pristine α-Al2O3(0001), surface Al atom (bonded to 6 O, and to Si of the adsorbate; 1.2 Å below the adsorbate-free surface's top heavy atom) beside reacted SiBr4 (split into Br3Si (on Al and O) and Br (on Al)), coverage 0.73 per nm² by r2SCAN ΔSCF on r2SCAN+rVV10 geometries (remark: its lab check passed, but had no case like this; other products may be lower) → Al 2p3/2 chemical shift referenced to the substrate's own Al 2p3/2 line 0.49 eV, Al 2p3/2 BE shift from the substrate line (initial-state part only) 0.52 eV, Al 2p3/2 core-level shift from the substrate line (final-state part only) -0.03 eV